Computed values

Compound	Space group	Case	Theory	Remark	Result
trigonal HfZr2C3	P-3m1	-	LDA	-	electronic density of states near the Fermi level (within about 0.2 eV) 0.151 states/eV per atom
orthorhombic La2PtPd2	Immm	(001) slab, 12.1 Å film	PBEsol	-	electronic density of states near the Fermi level (within about 0.2 eV) 0.692 states/eV per atom
tetragonal VCu2	I4/mmm	(101) slab, 9.8 Å film	r2SCAN+D3(BJ)-ATM	-	electronic density of states near the Fermi level (within about 0.2 eV) 0.903 states/eV per atom
tetragonal Y8Ti	I4/mmm	(100) slab, 10.4 Å film	r2SCAN+D3(BJ)-ATM+SOC	-	electronic density of states near the Fermi level (within about 0.2 eV) 1.773 states/eV per atom
Cu3Al4	R-3m	(11-20) surface, 7.0 Å film	r2SCAN+D3(BJ)	-	electronic density of states near the Fermi level (within about 0.2 eV) 0.378 states/eV per atom
LuAlSi	Cmcm	-	HISS+SOC	-	electronic density of states near the Fermi level (within about 0.2 eV) 0.218 states/eV per atom
YScAgCu	F-43m	(110) surface, 4.8 Å film	r2SCAN	-	electronic density of states near the Fermi level (within about 0.2 eV) 0.964 states/eV per atom
tetragonal LaY5Al4	P4/mmm	(101) slab, 10.5 Å film	HSE12	doubtful	electronic density of states near the Fermi level (within about 0.2 eV) 0.527 states/eV per atom
CaY3	-	(0001) film, about 11 Å thick ({0001} on the underlying hexagonal axes), with Mg for the outermost Ca	r2SCAN	-	electronic density of states near the Fermi level (within about 0.2 eV) 2.346 states/eV per atom
cubic BaPdSi	P2_13	(001) slab, 10.0 Å film	PBEsol	-	electronic density of states near the Fermi level (within about 0.2 eV) 0.595 states/eV per atom
orthorhombic Mg4La2PtCu	Amm2	(010) slab, 4.3 Å film	r2SCAN+SOC	-	electronic density of states near the Fermi level (within about 0.2 eV) 0.573 states/eV per atom
CoNi2Cu	R-3m	(11-20) surface, 4.9 Å film	r2SCAN+rVV10	-	electronic density of states near the Fermi level (within about 0.2 eV) 0.791 states/eV per atom; spin polarization ratio near the Fermi energy -61.64 %; largest atomic spin magnetic moment 2.113 μB
rhombohedral Sc4IrCoNi2	R-3m	(11-20) slab, 11.1 Å film	HSE06	-	electronic density of states near the Fermi level (within about 0.2 eV) 0.474 states/eV per atom
tetragonal Hf2TiGa2	P4/mbm	(100) slab, 6.9 Å film	r2SCAN	-	electronic density of states near the Fermi level (within about 0.2 eV) 0.586 states/eV per atom; spin polarization ratio near the Fermi energy -6.12 %; largest atomic spin magnetic moment 1.190 μB
triclinic Mn2Fe5	P-1	(010) slab, 10.6 Å film	r2SCAN	-	electronic density of states near the Fermi level (within about 0.2 eV) 0.696 states/eV per atom; spin polarization ratio near the Fermi energy -56.37 %; largest atomic spin magnetic moment 3.938 μB
trigonal AuIn2SnBi	P3m1	-	LDA	-	electronic density of states near the Fermi level (within about 0.2 eV) 0.480 states/eV per atom
AuBi	Fm-3m	-	LDA	-	electronic density of states near the Fermi level (within about 0.2 eV) 0.494 states/eV per atom; avg. Fermi velocity vF 12.76 10⁵ m/s
hexagonal Mn2ZnC	P6_3/mmc	(10-10) slab, 9.7 Å film	HSE06	-	electronic density of states near the Fermi level (within about 0.2 eV) 0.260 states/eV per atom; spin polarization ratio near the Fermi energy -17.20 %; largest atomic spin magnetic moment 3.659 μB
orthorhombic Nb5Ru6Pd	Immm	(001) slab, 19.1 Å film	r2SCAN	-	electronic density of states near the Fermi level (within about 0.2 eV) 0.647 states/eV per atom
cubic RuPdGa2	Fm-3m	-	r2SCAN	-	electronic density of states near the Fermi level (within about 0.2 eV) 0.396 states/eV per atom; avg. Fermi velocity vF 5.112 10⁵ m/s
tetragonal Fe2CuAl3	P4/mmm	(110) slab, 4.1 Å film	r2SCAN	-	electronic density of states near the Fermi level (within about 0.2 eV) 0.564 states/eV per atom; spin polarization ratio near the Fermi energy -53.56 %; largest atomic spin magnetic moment 2.715 μB
tetragonal Nb4W5	I4/mmm	(100) slab, 4.8 Å film	HISS	-	electronic density of states near the Fermi level (within about 0.2 eV) 0.976 states/eV per atom
monoclinic Au3Ag2In2	C2/m	(110) slab, 7.6 Å film	PBEsol	-	electronic density of states near the Fermi level (within about 0.2 eV) 0.325 states/eV per atom
InAu2SnBi	C2/m	(010) surface, 6.7 Å film	PBEsol	doubtful	electronic density of states near the Fermi level (within about 0.2 eV) 0.369 states/eV per atom